HSE06@PBE predicts that a sheet of MoSeTe (P3m1) (2 ML) has a calculated minimum vertical band gap of 1.229 eV.
LDA gives a titanium-for-niobium substitution in zircon-type BNbO4 (sublattice concentration 1/6) a unit-cell edge length a of 6.164 Å, a lattice parameter c of 5.435 Å, a mean distance between the dopant and its 8 nearest neighbours of 2.045 Å and a volume change per atom of -0.576 %.
PBEsol gives Sc2InN3 (C2/m) a unit-cell edge length a of 10.16 Å, a unit-cell parameter b of 4.526 Å, a lattice parameter c of 6.413 Å, a D_calc of 5.874 g/cc, a mean NN distance of 2.232 Å and a cell angle beta (conventional cell) of 108.9 deg.
Experimentally, undoped HfO2 (monoclinic, P21/c) has a band gap of 5.7 eV. PBE predicts that Cu substituting for Hf in HfO2 (P42/nmc) (1 in 8) has a calculated widest gap in the density of states around EF of 3.787 eV and a calculated occupied-unoccupied gap of 0.402 eV.
PBEsol gives a neutral missing tellurium atom (next to 1 Mo and 2 Re) in MoReS2Te2 (Imm2) (24-atom simulation cell) a D(E) averaged from about 0.4 eV below to about 0.4 eV above EF of 0.395 states/eV per atom.
When Ta2O5 (phase not stated) is measured, the electron affinity is 3.3 eV. PBE predicts that the (010) ditantalum pentoxide surface (Pmmn) (13.1 Å thin film) has an E_vac − E_CBM of 4.56 eV.
PBEsol predicts that a (001) film of PtAs2 (about 11 Å thick) has a D(E) averaged from about 0.2 eV below to about 0.2 eV above EF of 0.421 states/eV per atom.
HSE06 predicts that the (11-20) Zn2AsBr surface (R3m) (6.1 Å thin film) has an ionization energy of 5.78 eV.